{"compound": "C6H6Br2N2O", "space_group": "P-1", "system": "on the lattice of C6H6I2N2O", "method": "HSE06+D3", "theoretical VBM–CBM gap [eV]": 4.09}
{"compound": "monoclinic In₂Ga₄Te₅Se", "space_group": "Cm, no. 8", "system": "(010) biaxial strain, ε = +1.5%", "method": "OFR2", "theoretical VBM–CBM gap [eV]": 1.06}